GGA-PBE predicts that a substitutional phosphorus impurity at the sulfur site in a sheet of tantalum disulfide (1 in 24) has a D(E) averaged from about 0.4 eV below to about 0.4 eV above EF of 0.427 states/eV per atom.
PW91 gives a substitutional strontium impurity at the barium site in BaHgPb (C2/m, monoclinic) (25% Sr) a D(E) averaged from about 0.4 eV below to about 0.4 eV above EF of 0.351 states/eV per atom.